Simulation summary

| compound | space group | method | result |
|---|---|---|---|
| Ce₂Sb | #139 | r2SCAN+rVV10 | ρλ along the worst axis 68.3 ×10⁻¹⁶ Ω m²; current spin polarization 16 % |
| Pd₂SnSr | #62 | DFT-r2SCAN | ρλ along the worst axis 30.3 ×10⁻¹⁶ Ω m² |
| B₁₀Dy₃Ni₁₉ | #12 | DFT-r2SCAN | ρλ along the worst axis 26.6 ×10⁻¹⁶ Ω m² |
| Ag5(SeO4)F2 | Amm2 | DFT-r2SCAN | ρλ along the worst axis 136 ×10⁻¹⁶ Ω m² |
| AlAu₂La₈ | #44 | DFT-r2SCAN | ρλ along the worst axis 35.8 ×10⁻¹⁶ Ω m² |
| Al₃CoCuHf₃Ir | #174 | DFT-r2SCAN | ρλ along the worst axis 313 ×10⁻¹⁶ Ω m²; current spin polarization 13 % |
| CrMo₄V₅ | #123 | DFT-r2SCAN | ρλ along the worst axis 10.1 ×10⁻¹⁶ Ω m²; current spin polarization 4 % |
| La4YMg3 | P4/mmm | DFT-r2SCAN | ρλ along the worst axis 156 ×10⁻¹⁶ Ω m² |
| Ag₇MgZn₅ | #44 | DFT-r2SCAN | ρλ along the worst axis 12.8 ×10⁻¹⁶ Ω m² |
| IrPd3B2 | Pm | DFT-r2SCAN | ρλ along the worst axis 26.5 ×10⁻¹⁶ Ω m² |
| Eu₂Mo₂O₇ | #166 | r2SCAN+U | ρλ along the worst axis 146 ×10⁻¹⁶ Ω m²; current spin polarization 100 % |
| Al₂Ca₂LaNi₄ | #12 | DFT-r2SCAN | ρλ along the worst axis 25.6 ×10⁻¹⁶ Ω m² |
| CoFe₂Pt | #123 | DFT-r2SCAN | ρλ along the worst axis 40.4 ×10⁻¹⁶ Ω m² |
| AgPt₄ | #71 | DFT-r2SCAN | ρλ along the worst axis 16.8 ×10⁻¹⁶ Ω m²; current spin polarization 11 % |
| Zr2Pd4ZnAl | P-3m1 | DFT-r2SCAN | ρλ along the worst axis 14.2 ×10⁻¹⁶ Ω m² |
| MgTiPd2Ga2 | P-3m1 | DFT-r2SCAN | ρλ along the worst axis 12.5 ×10⁻¹⁶ Ω m² |